Formula & Symmetry & Method & Density of states within about 0.2 eV of the Fermi level [states/eV per atom] & Shear modulus (Hill average) [GPa] & Young's modulus (Hill average) [GPa] & Energy relative to the Pm-3m structure [meV/atom] & Poisson's ratio (Hill average) & Longitudinal speed of sound in a polycrystal [km/s] \\
\hline
PtCu3 & I4/mmm, no. 139 & PBEsol & 0.277 & 65.70 & 177.4 & 3.14 & 0.350 & 4.687 \\